Calculated properties

Ca2Zn2SiGe (P-6m2), neutral Ca vacancy, 24-atom cell | r²SCAN | D(E) averaged from about 0.4 eV below to about 0.4 eV above EF 0.389 states/eV per atom
AsSe2 (C2/m), sheet, 2 layers | HSE06+D3 | mean NN distance 2.358 Å | thickness between the outermost atoms 8.431 Å | mean layer spacing 5.408 Å